DFT results

r²SCAN run on V_O with 2 added H near the a-Al₂O₃/a-InGaZnO₄ interface, at a depth of 2.5 Å in amorphous InGaZnO₄ from interface 2 (remark: one site in one model; a nearby site is lower; a lower state of another sort isn't counted; a lower structure may be missing; the passivant doesn't stay bonded at the defect; includes a wider rearrangement of the stack; an unsure charge correction; not checked against measurements) finished: binding energy (positive if bound) relative to 2 separate atoms of interstitial H 4.7 Å into the amorphous InGaZnO4 (Fermi level at the VBM of amorphous InGaZnO4) = -1.04 eV, binding energy (positive if bound) relative to 2 separate atoms of interstitial H 4.7 Å into the amorphous InGaZnO4 (Fermi level at mid-gap of amorphous InGaZnO4) = -1.04 eV